DFT results

1. ordered GaSe0.5S0.5 (P3m1): HSE06@PBE theoretical bandgap energy 1.88 eV
2. Al5InTeSe3S2, free-standing 2D crystal: SevenNet-0 (machine-learned potential) (remark: doubtful: the cell and its end members may not have kept one structure) E_mix (reference: In6TeSe3S2 and Al6TeSe3S2 sheets of the same type) 0.125 meV per atom
3. ordered Li2S0.5Se0.5 (R-3m), (11-20) slab, 4.2 Å thick film: HSE06 hybrid DFT theoretical bandgap energy 4.10 eV
4. Ag2CuSn (P21/m), (010) surface, 9.1 Å film: SevenNet-0 (machine-learned potential) E_surf 0.65 J m⁻²
5. NbMoSe4 (Cm): PBE+D3(BJ) mean atomic volume 20.0 A^3/atom
6. ordered Ge0.5Si0.5O2 (Pmn21), (100) slab, 7.0 Å thick film: HSE06@PBE theoretical bandgap energy 2.84 eV
7. Mg2ZnSi2 (P2/c), (001) slab, 13.3 Å thick film: PBE+D4 average DOS within approximately ±0.2 eV of the Fermi level 0.194 states/eV per atom
8. silicon(IV) oxide (I4/mcm), Ge substitutional on Si, 1/8 substitution: HSE06@PBE theoretical largest energy gap near the Fermi level 6.246 eV, theoretical energy gap between occupied and unoccupied states 6.246 eV; vs measured: undoped SiO2 (amorphous, fused silica): band gap 9.0 eV (298 K)
9. ordered In0.5Ga0.5Se (P63mc), (0001) biaxial strain, ε∥ = -1.5%: HSE06+D3(BJ) theoretical largest energy gap near the Fermi level 1.545 eV, theoretical energy gap between occupied and unoccupied states 1.545 eV
10. MgCu2-type SrPt2, Ba substitutional on Sr, 1/8 substitution: rev-vdW-DF2 (remark: doubtful: it includes the strain energy of another functional's geometry) substitutional energy 0.43 eV
11. PdNiGeSi (Pmm2): PET-OMat-S (machine-learned potential) single-crystal elastic constant C44 67.78 GPa, Poisson's ratio νH in the Hill approximation 0.339, longitudinal wave speed cL in a polycrystal 5.078 km s⁻¹, speed of sound (shear waves, polycrystal) 2.508 km s⁻¹, θD from elastic constants 348.9 K
12. InScO3 (R3c), (11-20) surface, 10.9 Å film: GGA-PBE mean nearest-neighbor separation 2.062 angstrom, film thickness t from the outermost nuclear positions 10.16 angstrom, smallest interatomic separation 1.918 angstrom
13. ordered Cd0.5Zn0.5Se (P3m1), (11-20) slab, 10.3 Å thick film: GGA-PBE (remark: doubtful: it includes the strain energy of another functional's geometry) E_surf 0.27 J m⁻²
14. Mg4S2SeTe (Cmmm), neutral S vacancy, 32-atom cell, from the pure elements: GGA-PBEsol formation energy 4.11 eV
15. tantalum heminitride (P-3m1), (10-10) slab, 8.1 Å thick film: r2SCAN meta-GGA average DOS within approximately ±0.2 eV of the Fermi level 0.595 states/eV per atom
16. 3R-moly disulfide, free-standing 2D crystal, 2L: DFT-LDA (remark: doubtful) EA 4.42 eV; vs measured: MoS2 (P63/mmc): electron affinity 4 eV
17. CaMnSi (P4/nmm), (100) slab, 7.9 Å thick film: GGA-PBE E_vac − EF 3.26 eV
18. PbS, sheet: HSEsol theoretical largest energy gap near the Fermi level 2.164 eV, theoretical energy gap between occupied and unoccupied states 2.164 eV
19. wurtzite magnesium telluride, (10-10) slab, 4.0 Å thick film: GGA-PBEsol mean nearest-neighbor separation 2.720 angstrom, film thickness t from the outermost nuclear positions 1.999 angstrom, smallest interatomic separation 2.720 angstrom
20. AlIn3O6 (R3), neutral In vacancy (site 3 of 3), 40-atom cell: GGA-PBE mean outward displacement of first-shell atoms from the defect site 0.151 angstrom, maximum atomic displacement in the host lattice 0.338 angstrom
21. ZrLi (P4/nmm), (100) slab, 4.5 Å thick film: GGA-PBE E_vac − EF 3.32 eV
22. InGa3P4 (Cm), (010) surface, 3.9 Å film: PBE0@PBE EA 3.09 eV
23. WMoSe2Te2 (P-6m2), Bi substituting for Se, 1 in 8: PBE+D3(BJ) lattice parameter a 3.412 angstrom, unit-cell parameter c 13.07 angstrom, ⟨d⟩ from the doped site to its 3 NNs 2.814 angstrom, change in average atomic volume 1.003 %
24. ordered Zr0.5Ti0.5O2 (C2/m), vanadium substitutional on Ti, 1/6 substitution: GGA-PBEsol net spin magnetisation per cell 1 μB, largest local spin magnetic moment μ_spin 0.653 μB
25. ScIn2N3 (Immm): r2SCAN meta-GGA harmonic mean of the directional hole effective masses 0.453 mₑ, alloy formation enthalpy from the Fm-3m parent compounds ScN and InN 40.96 meV per atom
26. α-lithium metagallate, (11-20) slab, 5.8 Å thick film: GGA-PBEsol theoretical bandgap energy 2.57 eV; vs measured: bulk LiGaO2 (Pna21): band gap 5.2 eV
27. HfZr2Sn3N8 (C2/m): PET-OMat-S (machine-learned potential) VRH shear modulus G 91.35 GPa, Young's modulus E in the Hill approximation 232.5 GPa, maximum zone-centre vibrational frequency of the computational cell 707.4 cm^-1, alloy formation enthalpy from the R-3m parent compounds Hf3Sn3N8 and Zr3Sn3N8 0.319 meV per atom, Poisson's ratio νH in the Hill approximation 0.273, longitudinal wave speed cL in a polycrystal 6.378 km s⁻¹
28. W2MoSi6 (C222), neutral Si-on-Mo antisite defect, cell size N_atoms = 36: DFT-LDA theoretical energy gap between occupied and unoccupied states 0.000 eV
29. TiTaAl6 (Cmmm), Sn substitutional on Al (site 3 of 3), +1.5% biaxial strain in the (001) plane ({110} in the parent tetragonal cell), 1/24 doping: GGA-PBE average DOS within approximately ±0.4 eV of the Fermi level 0.298 states/eV per atom
30. ordered W0.5Mo0.5Se2 (P-6m2), neutral Se-on-W antisite defect, cell size N_atoms = 24: PBE+rVV10L net spin magnetisation per cell 0.000 μB, largest local spin magnetic moment μ_spin 0.001 μB
31. Y2Sc2InN5 (C2/m), (100) slab, 4.8 Å thick film: GGA-PBEsol mean nearest-neighbor separation 2.047 angstrom, film thickness t from the outermost nuclear positions 3.307 angstrom, smallest interatomic separation 1.981 angstrom
32. cesium hexachloropalladate (Fm-3m): GGA-PBEsol mean atomic volume 29.2 A^3/atom